First-principles data

According to r²SCAN+rVV10//rev-vdW-DF2, the reaction Al(C2H5)2(EtCp)* → Al(C2H5)(EtCp)* + C2H5* on Al-terminated NiAl(100) (remark: the same calculation in rev-vdW-DF2 missed its lab check; an adsorbate's ring lies on the surface, and has nearly left its metal) has a forward barrier Ea,fwd, referenced to the adsorbed reactant of 0.58 eV.
At the transition-state theory on r²SCAN+rVV10 level, one He atom in amorphous MgAl2O4 (remark: not checked against measurements; a learned potential made the glass; uncertain by an order of magnitude or more; a real film may be far more permeable) shows a log10 permeability in mol/(m s Pa) at 25 °C (dilute-gas limit, median of 5 cells) of -40.7, a log10 permeability in mol/(m s Pa) at 200 °C (dilute-gas limit, median of 5 cells) of -30.7 and a log10 permeability in mol/(m s Pa) at 400 °C (dilute-gas limit, median of 5 cells) of -25.6.
At the r²SCAN+rVV10 level, an Al atom (bonded to 3 Cl, and to 2 N and Ga of the surface) of intact adsorbed AlCl3 on bare GaN(10-10) (coverage 1.01 per nm²) (remark: at best metastable, as a reacted form is lower) shows a shortest Al–Cl bond length of 2.15 Å, a d_max(Al–Cl) of 2.40 Å, an Al(adsorbate)-N(surface) bond distance of 2.02 Å, an Al(adsorbate)-Ga(surface) bond distance of 2.53 Å and a perpendicular height above the outermost heavy atom of the adsorbate-free substrate of 1.3 Å.
At the r2SCAN level, an O atom (neighbours Ga at 1.84 Å (which has 4 O), Ga at 1.85 Å (4 O), In at 2.25 Å (6 O); 2.57 Å from the defect) at interstitial H (charge -1; as H on metal; nearest metals Ga at 1.5 Å, Ga at 2.4 Å, Ga at 2.8 Å, Ga at 3.1 Å and Ga at 3.3 Å) in amorphous mixed oxide of indium, gallium and zinc in the atomic proportions 2:3:1 (remark: such values missed their lab check; a learned potential made the glass; usually not the lowest form at this charge; includes a lasting rearrangement of the glass) shows a ¹⁷O QCC (C_Q) of 4.60 MHz and an asymmetry parameter of the nuclear quadrupole interaction of 0.56.
According to RPBE, lateral Sn diffusion within the coincidence-lattice interface of Ir(111) on Ti-terminated TiN(111) (16:13 heterointerface supercell, azimuthal angle 13.9°, misfit strain of 0.8% and 0.8% accommodated in TiN) (remark: the same calculation in r2SCAN missed its lab check; an idealized interface; metastable, as the host can rebuild around the defect) has a solute segregation energy from the preferred site in bulk iridium (negative for binding) of -0.37 eV.
According to r²SCAN+rVV10//rev-vdW-DF2, the reaction Ti(N(CH3)2)3(Cp)* → Ti(cyclo[CCHCHCHCH])(N(CH3)2)3* + H* on Si/Ti-terminated C54-TiSi2(131) (axes a < b < c) (remark: this method puts whole depositions too far uphill; an adsorbate's ring lies on the surface, and has nearly left its metal) has a reaction energy with each species adsorbed separately of -0.72 eV.
According to r²SCAN ΔSCF on HSE06 geometries, an added Br atom (bonded to 1 Si at 2.20 Å; 3.1 Å into the amorphous Si3N4 from the interface) at a Si dangling bond (backed by three N) with added Br (charge 0; 2.6 Å into the amorphous Si3N4 from the interface) in a stack of SiO₂/Si₃N₄ stack (remark: atoms' shifts narrowly missed their lab check; one small model of the interface) has a Br 3d5/2 peak position (binding energy, amorphous Si₃N₄ VBM at zero, calibrated to one experimental peak) of 68.89 eV.
According to r²SCAN+rVV10, the band of the Ru-C stretch of CH bonded to two C and Ru (one mode per cell) at the reacting site before the step O-Ru(C5H5)* + HCOOH → O-Ru(O2CH)* + CpH (earlier: RuCp2 binds at O-H and loses Cp as CpH) on α-cristobalite SiO2(101) with 4.9 single silanols per nm² (1.6 nm² cell) has an average length of the stretching bonds of 2.085 Å and a bond-projected interatomic force constant in Cartesian coordinates of 9.7 eV/Å².
At the RPBE//rev-vdW-DF2 level, the reaction Al(CH3)3Cl* + ZrCpCl2* → Zr(CH3)CpCl2* + Al(CH3)2Cl* on Al-terminated D023-ZrAl3(110) (remark: this method puts whole depositions too far uphill) shows a reaction energy with each species adsorbed separately of 0.27 eV.
According to r²SCAN molecular dynamics, the recoil ejection of O from the surface of half-monolayer O on W(110), (2×1) structure with O in threefold-coordinated hollow sites (1.13 nm² cell at 0 K, topmost O with 3 O-W bonds to the surface, kick at 25° from the outward normal and a random open azimuth) (remark: this method missed its lab check on differences between elements' cohesive energies; from the kinematics of one elastic head-on hit from behind, so not a sputtering threshold) has a minimum He projectile energy E_min for the threshold recoil of 12.4 eV, a minimum Ne projectile energy E_min for the threshold recoil of 8.03 eV, a minimum Ar projectile energy E_min for the threshold recoil of 9.71 eV, a minimum Kr projectile energy E_min for the threshold recoil of 14.7 eV, a minimum Xe projectile energy E_min for the threshold recoil of 20.5 eV and an electron beam energy at the knock-on threshold of 54.9 keV.
At the PBEsol level, monoclinic (P21/c) ZrO2 with Ba on 3.12% of the cation sites and Mo on 3.12% of the cation sites (stress-free, one quasi-random Zr30BaMoO64 cell) (remark: not checked against measurements) shows a relative energy (polar Pca2_1 phase = 0) of -39.2 meV per formula unit.
According to HSE06, C on O's site near the interface of amorphous HfO2 on amorphous In3GaZn2O8 (6.4 Å into the amorphous In3GaZn2O8 from interface 2) (remark: one site in one model; shallow levels aren't counted; includes a wider rearrangement of the stack) has an equilibrium trap charge state with EF at Ev of a-In₃GaZn₂O₈ of 6 e and a most stable charge state when EF lies at the CBM of a-In₃GaZn₂O₈ of 4 e.
At the HSE06 level, the oxygen–magnesium complex (O(C)–Mg(C)) in cubic diamond (C) (defect charge +2, total spin 1, approximate point group C3v) shows a N↑ − N↓ summed over all C atoms of 1.87 electrons, a N↑ − N↓ summed over all Mg atoms of 0.13 electrons and a N↑ − N↓ summed over all O atoms of 0.00 electrons.
According to HSE06 on r²SCAN geometries, an In atom (neighbours O at 2.09, 2.10, 2.14, 2.26 and 2.35 Å; nearest metal Ga at 3.08 Å; 2.47 Å from the defect) at an O vacancy holding one H (charge 0; as H on metal; the missing O was bonded to 1 In and 2 Ga; nearest metals Ga at 1.8 Å, Ga at 1.9 Å, In at 2.5 Å, In at 3.3 Å and Ga at 3.4 Å) in amorphous indium-gallium oxide (1:2 In:Ga) (remark: a learned potential made the glass; this form is never the stable one in HSE06) has a site-projected s spin magnetisation (PAW sphere) of 0.025 electrons, a np↑ − np↓ within the atomic PAW sphere of 0.030 electrons and an on-site d spin population (PAW sphere) of 0.011 electrons.
At the HSE06 level, S-substitutional Al in freestanding ML 1T-HfS₂ (remark: such sites, shapes and spins missed their lab check) shows a vertical distance of Al above the outermost atomic plane, charge +1 of 0.97 Å, a q_Bader(Al), charge state +1 of 0.55 e, a net spin polarization N_↑ − N_↓ in the -1 charge state of 2 Bohr magnetons, a shortest Al–Hf bond length, charge state -1 of 2.86 Å and a q_Bader(Al), charge state -1 of -0.32 e.
At the r²SCAN+rVV10//rev-vdW-DF2 level, the reaction Ir(hfac)(CO)2* → Ir(CO)2* + hfac* on Ir(111) precovered with 5.6 NH per nm² (1.61 nm² cell, hfac: hexafluoroacetylacetonate) (remark: the same calculation in rev-vdW-DF2 missed its lab check on clean surfaces' barriers; the layer has a lower arrangement that the search missed; the barrier may be too high, as the path starts above the reactants' lowest state; counts from the reactant's rearranged layer; the top may be too high, as its layer is in a higher form than the reactant's; the search may have missed a lower arrangement of the layer) shows an apparent activation barrier, referenced to the gas-phase reactant of -1.85 eV.
At the HSE06 on r²SCAN geometries level, an O atom (bonded to 1 Ga and 2 Zn at 1.83 to 1.98 Å) in amorphous gallium-zinc oxide (1:1 Ga:Zn) (pristine structure from quench run 3) (remark: such values missed their lab check; a learned potential made the glass) shows a ¹⁷O QCC (C_Q) of 3.28 MHz.
According to RPBE//rev-vdW-DF2, Si₂H₆* + Cl* -> SiH₃SiH₂* + HCl* on Co/Si-terminated CoSi(100), Cl precoverage 8.5 per nm² (lateral cell area: 1.17 nm²) (remark: the surface itself rearranges; the layer rearranges into a higher form than its reference, and a lower one may exist) has a reverse barrier referenced to the products adsorbed separately of 1.55 eV.
At the RPBE ΔSCF on r²SCAN+rVV10 geometries level, a C atom (in C8H20N2Si; bonded to 3 H and C; C-C 1.53 Å; one of 5 alike) of reacted SiH2(NHtBu)2 (split into C8H20N2Si (on O and Ru) and 2 × H (on Ru)) on (0001) face of ruthenium with 25% of its hcp hollows filled by oxygen in a 2×2 superstructure (surface concentration Γ = 0.57 nm⁻²) (remark: not checked against measurements; other products may be lower) shows a core-level C 1s binding-energy shift (relative to C bonded to 3 H and C in gaseous SiH2(NHtBu)2, after adding the adsorbate-free surface's work function) of -0.50 eV.
At the rev-vdW-DF2 level, an ordered monolayer of the carboxylic acid C13H26O2 (R-COOH → RCOO* + ½ H2, R = dodecyl) on clean Al(111) (remark: this kind of calculation missed its lab check) shows a surface density that minimises the energy per adsorbed molecule (3.63, 4.15 and 4.84 compared) of 4.15 molecules/nm².
According to r2SCAN, calcium diffusing by the vacancy mechanism in orthorhombic ZrSi₂ (space group Cmcm) (on Si's site, paired with a Si vacancy, axes c < a < b) (remark: not checked against measurements) has a solute–vacancy binding energy (positive = attractive) of 0.96 eV.
At the r²SCAN+rVV10 level, H diffusion along the coincidence interface of Ir(111) with two sheets of graphene (13:16 interface supercell, layers twisted by 13.9°, graphene lattice strained -0.5% and -0.5%) (remark: the same calculation in r2SCAN missed its lab check; an idealized interface) shows a solute segregation energy from the preferred site in bulk iridium (negative for binding) of -1.47 eV.
At the PBEsol level, Ti-for-Si substitutional defect at the coincidence heterointerface between C54 TiSi₂(001) and Ru(0001) (one antisite atom per 0.79 nm², matched at 1:3 surface cells, rotated by 29.9°, Ru strained by 2% and 1.4%, with a the shortest axis and c the longest) (remark: the same calculation in r2SCAN missed its lab check; an idealized interface, with no sites tried inside the Ru; the conductor would break within itself first) shows a change in work of separation per antisite atom (Rice–Wang), antisite on the Ru fracture surface, negative for embrittlement of -0.08 eV.
According to RPBE on r²SCAN geometries, Al in solid solution in orthorhombic RhSi (space group Pnma) (chemical potentials bounded by the elemental phases or spontaneous vacancy formation, competing compounds not considered) (remark: not checked against measurements) has an activation energy for interstitial diffusion at equilibrium under Rh-rich conditions, referenced to the most stable site of 3.52 eV and an activation energy for interstitial diffusion at equilibrium under Si-rich conditions, referenced to the most stable site of 2.06 eV.
According to PBE0-D3(BJ)/SMD//B3LYP-D4, the aqueous cleavage of the Si-O bond of Si(OH)2F-OSi(OH)3 (a cluster model of SiO2) by HF (1 further explicit water, etchant at 1 mol/L, associative path) (remark: this method missed its lab check; the change with temperature is unreliable) has a log10 of the pseudo-first-order Eyring rate constant per bond in s⁻¹ at 80 °C and 1 mol/L etchant of 3.1.
According to r²SCAN+rVV10, the reaction Hf* + en(g) → Hf(en)* (en = ethylenediamine) at a top Hf atom (originally bonded to 6 F; already out on the surface, 6.3 Å from its lattice site) on fluorinated monoclinic HfO2(-111), with 18.3 F per nm² (in a rebuilt form of the surface, 1.31 nm² cell) (remark: not checked against measurements; includes a rearrangement of the surface; the surface has many rebuilt forms, and lower ones may exist; the surface is metastable, as it has a lower form) has a ΔE_rxn for the ligand-uptake step of -3.13 eV.
According to PBEsol, Mo segregated to the coincidence interface between Ru(0001) and N-terminated TaN(0001) in the WC structure (one solute atom per 1.01 nm², with TaN strained 2.2% and 2.2% to fit a 16:13 surface-cell match at 13.9° rotation) (remark: the same calculation in r2SCAN missed its lab check; an idealized interface, with no sites tried inside the TaN; the fracture surfaces are metastable) has a Rice-Wang ΔW_sep per solute, solute retained on the cleaved TaN surface (< 0 embrittling) of 0.29 eV.
At the RPBE on rescaled r²SCAN geometries level, a free-standing [100] NW (diameter 0.47 nm) of tetragonal Al₃Os₂ (space group I4/mmm) (longitudinal transport at 300 K, one 4-atom Al₂Os₂ unit per period) (remark: not checked against measurements; the relaxation wasn't fully converged) shows a conductance in the ballistic limit (Fermi energy shifted by -0.2 eV) of 2.98 G₀, a conductance in the ballistic limit (Fermi energy shifted by -0.1 eV) of 2.94 G₀, a conductance in the ballistic limit (Fermi energy shifted by +0.1 eV) of 3.40 G₀ and a conductance in the ballistic limit (Fermi energy shifted by +0.2 eV) of 3.75 G₀.
At the DD-PBE0 on HSE06 geometries level, the zinc–yttrium complex (Zn(Al)–Y(Al)) in wurtzite AlN (0 charge state, S = 1/2, symmetry close to Cs) shows a N↑ − N↓ summed over all Al atoms of 0.00 electrons, a N↑ − N↓ summed over all N atoms of 0.94 electrons, a N↑ − N↓ summed over all Y atoms of 0.03 electrons and a N↑ − N↓ summed over all Zn atoms of 0.03 electrons.
According to optB88-vdW//rev-vdW-DF2, the reaction SiH₃CH₃* → SiH₂CH₃* + H* on Si-terminated tetragonal MoSi₂(112) precovered with 4.0 N(CH₃)₂ per nm² (lateral cell area: 1.24 nm²) (remark: not checked against measurements) has a reaction energy with each species adsorbed separately of -0.34 eV.
According to HSE06 + a hydrogenic model with r²SCAN's band mass, substitutional zinc on the gallium site (Zn(Ga)) in luzonite Ga₀.₇₅Al₀.₂₅As (space group P4̄3m) (atomically ordered alloy) (remark: not checked against measurements) has an acceptor ionization energy (0/−) of 0.04 eV and a trap depth Ec − Et (0/−) of 1.63 eV.
At the r2SCAN level, an O vacancy holding one H (charge 0; as H on metal; the missing O was bonded to 2 Ga and 1 Zn; nearest metals Ga at 1.8 Å, Ga at 1.8 Å, Zn at 2.2 Å, Ga at 3.0 Å and Zn at 3.1 Å) in amorphous gallium-zinc oxide (2:1 Ga:Zn) (remark: not checked against measurements; a learned potential made the glass; this form is never the stable one in HSE06) shows an overall ESR hyperfine broadening from In, Ga and H nuclei (standard deviation σ) of 162.3 mT, a standard deviation of the full EPR spectrum due to In, Ga and H hyperfine splittings excluding the largest-contributing nucleus of 3.2 mT and a PR_spin (fraction of cell, ≈170 atoms) of 0.021.